DFT results

Q: What does r2SCAN+rVV10 give for the (110) surface of HfMn3Ta2 (P4/mmm) (film thickness 4.3 Å)?
A: The DOS within ~0.2 eV of E_F is 0.847 states/eV per atom, the spin polarization near E_F is -18.37 % and the highest spin magnetic moment among all atomic sites is 2.901 Bohr magnetons.

Task: estimate the HSE result for the (100) surface of NbPd (C2/m) (4.5 Å film) (remark: doubtful).
Answer: DOS within ~0.2 eV of E_F 0.583 states/eV per atom

Task: estimate the HSE12s result for the (001) surface of Rh2Ti (Pnma) (film thickness 15.6 Å).
Answer: DOS within ~0.2 eV of E_F 0.483 states/eV per atom

Q: What does HSE give for the (001) surface of Ga2Ni2Sr (Fddd) (film thickness 9.4 Å)?
A: The DOS within ~0.2 eV of E_F is 0.416 states/eV per atom.

Q: What does HSEsol give for IrTe6V2 (C2/m)?
A: The DOS within ~0.2 eV of E_F is 0.233 states/eV per atom, the spin polarization near E_F is 16.14 % and the highest spin magnetic moment among all atomic sites is 2.189 Bohr magnetons.

Q: What does GGA-PBEsol give for the (001) surface of GeSc3Te2 (Fddd) (film thickness 12.0 Å)?
A: The DOS within ~0.2 eV of E_F is 0.626 states/eV per atom.

Q: What does BEEF-vdW give for Al2CuGaHf3Rh2 (Amm2)?
A: The DOS within ~0.2 eV of E_F is 0.279 states/eV per atom.

Q: What does GGA-PBEsol give for Co2CuPt2 (Imm2)?
A: The DOS within ~0.2 eV of E_F is 1.038 states/eV per atom, the spin polarization near E_F is -60.24 %, the VRH shear modulus G is 71.80 GPa, the VRH Young's modulus is 195.6 GPa, the highest spin magnetic moment among all atomic sites is 1.810 Bohr magnetons and the ν_VRH is 0.362.

Task: estimate the EV93 result for the (110) surface of Au8Ge (I4/mmm) (film thickness 18.5 Å).
Answer: DOS within ~0.2 eV of E_F 0.354 states/eV per atom

Task: estimate the vdW-DF2 result for a (100) film of Hf2IrSi2 (about 8 Å thick (on the ordered crystal's own axes), with Ni for the outermost Ir).
Answer: DOS within ~0.2 eV of E_F 0.820 states/eV per atom

Task: estimate the GGA-PBEsol result for the (010) surface of Ag5Au6Sn (C2/m) (film thickness 13.1 Å).
Answer: DOS within ~0.2 eV of E_F 0.285 states/eV per atom

Task: estimate the HISS result for Ti4IrCo (P4/mmm).
Answer: DOS within ~0.2 eV of E_F 0.423 states/eV per atom, spin polarization near E_F 7.40 % and highest spin magnetic moment among all atomic sites 1.664 Bohr magnetons

Q: What does r2SCAN+SOC give for the (0001) surface of HfNb2Ta2 (R-3m) (film thickness 9.5 Å)?
A: The DOS within ~0.2 eV of E_F is 1.349 states/eV per atom.

Q: What does HSE give for TaIrCo (P63/mmc)?
A: The DOS within ~0.2 eV of E_F is 0.495 states/eV per atom.

Q: What does LDA give for IrMn3 (Pm-3m)?
A: The DOS within ~0.2 eV of E_F is 1.478 states/eV per atom and the highest spin magnetic moment among all atomic sites is 0.000 Bohr magnetons.
Experimentally, IrMn3 (phase not stated) has an ordered moment of 2.6 μB (for Mn).

Q: What does LDA give for the (010) surface of Ag2InSSe2 (Cc) (film thickness 18.7 Å)?
A: The DOS within ~0.2 eV of E_F is 0.627 states/eV per atom.

Task: estimate the HSE result for the (110) surface of Co7Ga3 (C2/m) (film thickness 7.6 Å).
Answer: DOS within ~0.2 eV of E_F 0.206 states/eV per atom, spin polarization near E_F 23.80 % and highest spin magnetic moment among all atomic sites 2.142 Bohr magnetons

Task: estimate the OFR2 result for gallium-III.
Answer: DOS within ~0.2 eV of E_F 0.351 states/eV per atom and average Fermi velocity 17.36 10⁵ m/s

Task: estimate the r²SCAN result for a film with its surfaces parallel to the (110) planes of AgPdSr2 (ca. 13 Å thick, outermost silver exchanged for copper) (remark: doubtful).
Answer: DOS within ~0.2 eV of E_F 0.517 states/eV per atom

Task: estimate the r²SCAN result for Ag5Mg4Zr (P4/mmm).
Answer: DOS within ~0.2 eV of E_F 0.448 states/eV per atom

Q: What does GGA-PBEsol give for Al3Ni2Rh (P4/mmm)?
A: The DOS within ~0.2 eV of E_F is 0.372 states/eV per atom, the VRH shear modulus G is 87.16 GPa, the VRH Young's modulus is 226.0 GPa, the elastic tensor component C11 is 268.4 GPa, the elastic tensor component C12 is 134.2 GPa and the elastic tensor component C13 is 156.1 GPa.

Task: estimate the BEEF-vdW result for the (100) surface of SrAg2In5 (Immm) (11.0 Å film).
Answer: DOS within ~0.2 eV of E_F 0.503 states/eV per atom

Q: What does r²SCAN give for InNi2Np2 (P4/mbm) (remark: not the ground state)?
A: The DOS within ~0.2 eV of E_F is 1.050 states/eV per atom, the spin polarization near E_F is 44.20 % and the highest spin magnetic moment among all atomic sites is 3.666 Bohr magnetons.

Q: What does r²SCAN give for AuBiInNi3 (P3m1)?
A: The DOS within ~0.2 eV of E_F is 0.435 states/eV per atom.

Q: What does v2-sregTM give for a (101) film of CuGa2Te4 (about 10 Å thick (on the ordered crystal's own axes), with Se for the outermost Te)?
A: The DOS within ~0.2 eV of E_F is 0.588 states/eV per atom.

Task: estimate the r²SCAN result for the (110) surface of Al2NbNi (P4/mmm) (film thickness 10.1 Å).
Answer: DOS within ~0.2 eV of E_F 0.432 states/eV per atom

Task: estimate the HSE result for a (110) film of ScAuAg (about 7 Å thick, with Cu for the outermost Ag).
Answer: DOS within ~0.2 eV of E_F 0.554 states/eV per atom

Task: estimate the HSE result for MoNb2Zr (P4/mmm).
Answer: DOS within ~0.2 eV of E_F 0.932 states/eV per atom and average Fermi velocity 5.050 10⁵ m/s

Q: What does GGA-PBEsol give for the (100) surface of Ag2AlCo3 (C2/m) (film thickness 8.1 Å)?
A: The DOS within ~0.2 eV of E_F is 1.026 states/eV per atom, the spin polarization near E_F is -66.14 % and the highest spin magnetic moment among all atomic sites is 1.679 Bohr magnetons.

Q: What does BEEF-vdW give for the (110) surface of TiTa2NbC4 (P4mm) (8.8 Å film)?
A: The DOS within ~0.2 eV of E_F is 0.310 states/eV per atom.

Q: What does N12 give for Al3CoPd2 (P4/mmm)?
A: The DOS within ~0.2 eV of E_F is 0.401 states/eV per atom, the spin polarization near E_F is 13.21 % and the highest spin magnetic moment among all atomic sites is 0.394 Bohr magnetons.

Q: What does r²SCAN give for a film with its surfaces parallel to the (010) planes of AgPtY (thickness ≈ 14 Å, indices referred to the ordered cell)?
A: The DOS within ~0.2 eV of E_F is 0.445 states/eV per atom.